Calculated properties

iodosyl sulfate (SI2O6) (space group C2/c, monoclinic); r2SCAN+rVV10; highest phonon frequency 1148 cm-1; highest longitudinal phonon frequency at gamma 1148 cm-1
Ca5Ta4O15 (space group P-3m1, trigonal), electrons; HSE06 + SOC; highest power factor over relaxation time (with a coefficient of at least 100 microvolt per K, 300 K) 8.2 ×10¹⁰ W/(m K² s)
MgGe2O5 (space group C2/c, monoclinic), holes; HSE06 + SOC; Seebeck coefficient at 900 K (doping 1e+18 per cm³) 830 μV/K; Seebeck coefficient at 900 K (doping 1e+19 per cm³) 631 μV/K; Seebeck coefficient at 900 K (doping 1e+20 per cm³) 433 μV/K; Seebeck coefficient at 900 K (doping 1e+21 per cm³) 237 μV/K
Y2MgHfO6 (space group P2_1/c, monoclinic); r2SCAN meta-GGA; electronic permittivity 4.02; ionic permittivity 17.6; refractive index 2.01; birefringence 0.056; reflectance below the gap 0.112; electronic polarisability 14.5 Å³ per formula unit
yttrium thiophosphate (YPS4) (space group I4_1/acd, tetragonal); r2SCAN meta-GGA; highest mode slope 3.6 cm-1/GPa; highest mode Gruneisen parameter 0.26; least Gruneisen parameter of modes from 50 cm-1 0.05; bulk modulus 44 GPa
cesium azidotetrazolate (CsCN7) (space group P2_12_12_1, orthorhombic); r2SCAN meta-GGA; highest phonon frequency 2255 cm-1; highest longitudinal phonon frequency at gamma 2255 cm-1; mean phonon frequency 634 cm-1; Debye temperature of the mean phonon frequency 1217 K; widest phonon gap 729 cm-1; zero point energy 118.0 meV/atom
chalcopyrite-type BeSiP2, at 600 K; r2SCAN meta-GGA; frequency below which heat is carried (50%) 85 cm-1; frequency below which heat is carried (90%) 207 cm-1
Cu3VTe2Se2 (space group Cmm2); r2SCAN meta-GGA; hole Frohlich coupling 0.126; hole polaron binding 2.3 meV; hole polaron mass 0.46 m_e; mean longitudinal polar phonon 18 meV
Lu2MgS4 (space group Fd-3m), at 300 K; r2SCAN meta-GGA; cubic forces at classical thermal displacements percent of harmonic 19; four phonon percent of heat carrying phonons scattering 8; tunnelling percent of conductivity 2
zirconium(IV) selenide (ZrSe2) (space group R-3m, rhombohedral), at 600 K; r2SCAN+rVV10; median speed (heat carriers along the best direction) 2.4 km/s; median lifetime (heat carriers along the best direction) 8.2 ps
BiInS2 (space group R-3m, rhombohedral); r2SCAN+rVV10; rms displacement along one axis at 298 K (Bi) 0.111 Å; rms displacement along one axis at 298 K (In) 0.145 Å; rms displacement along one axis at 298 K (S) 0.109 Å
BiCu2InSe4 (space group I-42m, tetragonal); r2SCAN+rVV10; vibrational free energy (50 K) 21 meV/atom; vibrational free energy (100 K) 13 meV/atom; vibrational free energy (200 K) -16 meV/atom; vibrational free energy (298 K) -56 meV/atom; vibrational free energy (600 K) -224 meV/atom; vibrational free energy (1000 K) -506 meV/atom